Calculated properties

* Cu6HfWTe4Se4 in F-43m: r2SCAN bulk elastic modulus 36 GPa
* Pd16Se7 in No. 217: PBEsol E_form -0.1 eV/atom